Simulation summary

SiCl* → Cl* + Si* on the Si-terminated C54-TiSi2(111) surface
functional: RPBE//rev-vdW-DF2
remark: not checked against measurements; the surface itself rearranges
ΔE_rxn (species adsorbed separately): 0.04 eV

amorphous SiN:H containing 20 at.% hydrogen (modeled as Si44N62H26), reaction Si-N + HF → Si-F + H-N of one molecule with one Si-N bond, mean from a sample of 3 typical bonds
functional: r2SCAN+rVV10
remark: this method missed its lab check on reaction energies; the glass is a bond-switching model; many such bonds gave no path; at some sites the attacked bond doesn't fully break
reaction energy relative to the gas-phase molecule and the pristine glass (negative = exothermic): 0.33 eV